Computed values

Within DFT-PBEsol, substitutional Ni on the Al site at the 52.2° Σ75 (3 -4 0)/(2 -11 10) asymmetric grain boundary in CsCl-type NiAl (minimum-energy configuration among those tested, 6.5 antisite atoms/nm²) (remark: not checked against measurements; a lower structure may exist; may depend on the cell's size) is found to have a per-antisite average segregation energy relative to a bulk NiAl substitutional site (negative values favour segregation) of -0.47 eV.